Calculated properties

Calculations on randomly distributed F_Ir substitutional defects in iridium (space group Fm-3m) (2.9 defects per 100 lattice sites, static lattice, directionally averaged) with r²SCAN + Kubo-Greenwood on PBEsol geometries (remark: many defects may have changed form on relaxing; not fully relaxed) yield a residual electrical resistivity of 14.5 μΩ·cm and a residual electrical resistivity normalized by defect concentration of 5.0 μΩ cm per % of sites.
Calculations on boron arsenide (space group F-43m) (stretched along [100] with all other stress components relaxed to a constant 2 GPa hydrostatic tension, stress and strain in excess of their hydrostatic values) with r2SCAN yield a true tensile stress at 1% strain of 2.57 GPa, a true tensile stress at 2.5% strain of 6.41 GPa, a true tensile stress at 5% strain of 12.7 GPa, a true tensile stress at 7.5% strain of 18.7 GPa, a true tensile stress at 10% strain of 24.4 GPa and a true tensile stress at 12.5% strain of 29.7 GPa.
Calculations on a Zn atom (bonded to 5 O; to 4 O without the defect; 3.45 Å from the defect) at an O vacancy with one H 4.6 Å away (charge -1; as H on metal; the missing O was bonded to 3 In and 1 Zn; the metals nearest to the vacant site are In at 1.7 Å, In at 2.3 Å, In at 2.5 Å, In at 2.5 Å and Zn at 3.5 Å) in a-InZnO (In:Zn = 1:1) with LAK on r²SCAN geometries (remark: such values missed their lab check; a learned potential made the glass; it may ionize in a larger cell; metals trap two of the electrons, and in HSE06 such forms are almost never as stable as charge +1) yield a ⁶⁷Zn quadrupole coupling C_Q (eQV_zz/h) of -8.7 MHz.
With PBEsol with a finer k-mesh on r²SCAN+rVV10 geometries, we obtain for the Pt(111)/wz-Al0.67Sc0.33N(0001)/Pt(111) heterostructure under short-circuit conditions (8 cation planes, zigzag-chain alloy, strained fcc platinum electrodes, atomically sharp interfaces, single domain, Mo interlayer substituting the first metal plane of the top electrode, polarization pointing away from the top electrode) (remark: the same calculation in HSE06 missed its lab check; an electrode reconstructed) a Schottky barrier for electrons Φ_Bn (P away from the contact) of 0.59 eV, an n-type Schottky barrier with polarisation pointing towards the interface of 1.95 eV, a hole SBH at the interface on the tail side of the polarization vector of 2.33 eV and a hole Schottky barrier height with polarization pointing toward the interface of 0.98 eV.